| crystal | space group | system | method | remark | substitution energy [eV] |
|---|---|---|---|---|---|
| Pb$_3$HfZr$_2$O$_9$ (lead hafnium zirconium oxide) | No. 156 | tin substitutional on lead (site 3 of 3), 1/9 substitution | hybrid DFT (HSE06) | - | 0.1 |
| Sr-Au-Ga-Bi compound Sr$_2$Au$_3$Ga$_4$Bi | No. 21 | cadmium substitutional on gold (5-fold site), 1/9 substitution | hybrid DFT (HSE06) | - | 1.0 |
| Ti$_4$Zr$_2$C$_5$ (titanium zirconium carbide) | No. 12 | sodium substitutional on zirconium, 1/6 substitution | r²SCAN+D3(BJ) | - | 3.9 |
| PbSnS$_2$ (lead tin sulfide) | No. 14 | indium substitutional on lead, 1/8 substitution | hybrid DFT (HSE06) | doubtful: it includes the strain energy of another functional's geometry | 0.8 |